CsAgTeF6 [P1] was studied in r²SCAN, where its number of electrons in occupied 5p states per Te atom equals 1.5, its centroid of the occupied Te 5p PDOS (E_VBM = 0) equals -5.72 eV, its number of electrons in occupied 2p states per F atom equals 5.6 and its centroid of the occupied F 2p PDOS (E_VBM = 0) equals -3.87 eV.

MnHfTe4 [P2/m] was studied in r2SCAN+rVV10, where its number of electrons in occupied 3d states per Mn atom equals 5.5, its barycentre of the filled part of the Mn 3d band referenced to the Fermi energy equals -3.43 eV, its number of electrons in occupied 5d states per Hf atom equals 2.8, its number of electrons in occupied 5s states per Te atom equals 1.8, its barycentre of the filled part of the Te 5s band referenced to the Fermi energy equals -11.11 eV and its number of electrons in occupied 5p states per Te atom equals 4.4.

Within r²SCAN, Rh5PdGa4 [P4/mmm] is found to have a number of electrons in occupied 4p states per Ga atom of 2.0 and a barycentre of the filled part of the Ga 4p band referenced to the Fermi energy of -4.62 eV.

C12H7N3OS [Cc] was studied in r2SCAN+rVV10, where its number of electrons in occupied 2p states per C atom equals 2.7, its centroid of the occupied C 2p PDOS (E_VBM = 0) equals -4.95 eV, its number of electrons in occupied 1s states per H atom equals 0.7, its centroid of the occupied H 1s PDOS (E_VBM = 0) equals -5.58 eV, its number of electrons in occupied 2p states per O atom equals 4.6 and its centroid of the occupied O 2p PDOS (E_VBM = 0) equals -3.64 eV.

YbMg2 [P63/mmc] was studied in r²SCAN, where its number of electrons in occupied 5d states per Yb atom equals 2.2, its barycentre of the filled part of the Yb 5d band referenced to the Fermi energy equals -1.64 eV, its number of electrons in occupied 4f states per Yb atom equals 13.8 and its barycentre of the filled part of the Yb 4f band referenced to the Fermi energy equals -0.30 eV.

Within r²SCAN, K2AcNpO6 [P21/c] is found to have a number of electrons in occupied 6d states per Np atom of 1.8, a centroid of the occupied Np 6d PDOS (E_VBM = 0) of -3.01 eV, a number of electrons in occupied 5f states per Np atom of 3.5, a centroid of the occupied Np 5f PDOS (E_VBM = 0) of -1.97 eV, a number of electrons in occupied 2p states per O atom of 4.6 and a centroid of the occupied O 2p PDOS (E_VBM = 0) of -1.80 eV.

Within r²SCAN, InGa3Sn3 [P63/m] is found to have a number of electrons in occupied 4p states per Ga atom of 1.8, a barycentre of the filled part of the Ga 4p band referenced to the Fermi energy of -4.39 eV, a number of electrons in occupied 5s states per Sn atom of 1.6, a barycentre of the filled part of the Sn 5s band referenced to the Fermi energy of -6.42 eV, a number of electrons in occupied 5p states per Sn atom of 2.2 and a barycentre of the filled part of the Sn 5p band referenced to the Fermi energy of -3.24 eV.

Ac2CrO6 [C2/c] was studied in r²SCAN, where its number of electrons in occupied 3d states per Cr atom equals 3.9, its centroid of the occupied Cr 3d PDOS (E_VBM = 0) equals -4.70 eV, its number of electrons in occupied 6d states per Ac atom equals 1.1, its centroid of the occupied Ac 6d PDOS (E_VBM = 0) equals -1.94 eV, its number of electrons in occupied 5f states per Ac atom equals 0.4 and its centroid of the occupied Ac 5f PDOS (E_VBM = 0) equals -1.51 eV.

Within r2SCAN+rVV10, BiOAt [P4/nmm] is found to have a number of electrons in occupied 6p states per At atom of 5.3 and a centroid of the occupied At 6p PDOS (E_VBM = 0) of -1.55 eV.

Within r2SCAN+rVV10, KLiAg2Cl4 [I222] is found to have a number of electrons in occupied 3p states per K atom of 6.0, a centroid of the occupied K 3p PDOS (E_VBM = 0) of -13.03 eV, a number of electrons in occupied 4d states per Ag atom of 9.9, a centroid of the occupied Ag 4d PDOS (E_VBM = 0) of -2.88 eV, a number of electrons in occupied 3p states per Cl atom of 5.7 and a centroid of the occupied Cl 3p PDOS (E_VBM = 0) of -3.25 eV.

CaBi2ZrO6 [R3] was studied in r²SCAN, where its number of electrons in occupied 2p states per O atom equals 5.0 and its centroid of the occupied O 2p PDOS (E_VBM = 0) equals -2.17 eV.

Sc3PdAg2 [P4/mmm] was studied in r²SCAN, where its number of electrons in occupied 3d states per Sc atom equals 1.8, its barycentre of the filled part of the Sc 3d band referenced to the Fermi energy equals -1.95 eV, its number of electrons in occupied 4d states per Pd atom equals 9.3, its barycentre of the filled part of the Pd 4d band referenced to the Fermi energy equals -3.67 eV, its number of electrons in occupied 4d states per Ag atom equals 9.7 and its barycentre of the filled part of the Ag 4d band referenced to the Fermi energy equals -5.38 eV.

Within r2SCAN+rVV10, CsKS3 [Cmc21] is found to have a number of electrons in occupied 5p states per Cs atom of 6.0, a centroid of the occupied Cs 5p PDOS (E_VBM = 0) of -8.43 eV, a number of electrons in occupied 3p states per K atom of 6.0, a centroid of the occupied K 3p PDOS (E_VBM = 0) of -13.70 eV, a number of electrons in occupied 3p states per S atom of 4.6 and a centroid of the occupied S 3p PDOS (E_VBM = 0) of -2.82 eV.

Within r²SCAN, Sc8IrSn2 [C2/m] is found to have a number of electrons in occupied 5p states per Sn atom of 3.5 and a barycentre of the filled part of the Sn 5p band referenced to the Fermi energy of -2.66 eV.

SrIr3Sn2 [P6/mmm] was studied in r²SCAN, where its number of electrons in occupied 5d states per Ir atom equals 8.3, its barycentre of the filled part of the Ir 5d band referenced to the Fermi energy equals -2.38 eV, its number of electrons in occupied 5s states per Sn atom equals 1.4, its barycentre of the filled part of the Sn 5s band referenced to the Fermi energy equals -8.46 eV, its number of electrons in occupied 5p states per Sn atom equals 2.8 and its barycentre of the filled part of the Sn 5p band referenced to the Fermi energy equals -3.98 eV.

Within r²SCAN, Ba3Au4In4 [Immm] is found to have a number of electrons in occupied 5p states per Ba atom of 6.0, a barycentre of the filled part of the Ba 5p band referenced to the Fermi energy of -14.04 eV, a number of electrons in occupied 5d states per Au atom of 9.7, a barycentre of the filled part of the Au 5d band referenced to the Fermi energy of -4.78 eV, a number of electrons in occupied 5s states per In atom of 1.4 and a barycentre of the filled part of the In 5s band referenced to the Fermi energy of -5.38 eV.